| crystal | theory | remark | result |
|---|---|---|---|
| the Σ5 (310)[001] symmetric tilt grain boundary in fcc Rh | DFT-PBEsol | the same calculation in r2SCAN missed its lab check | γGB 1.631 J/m^2 |
| Σ11 (441)/(-2-25)[1-10] asymmetric tilt grain boundary in fcc Cu | DFT (r2SCAN) | this method missed its lab check; a lower structure may exist; may depend on the cell's size | γGB 0.736 J/m^2; ΔV/A 0.14 angstrom |
| fcc Al Σ99 STGB (tilt axis [1-10], boundary plane (771)) | DFT-PBEsol | the same calculation in r2SCAN missed its lab check | γGB 0.386 J/m^2 |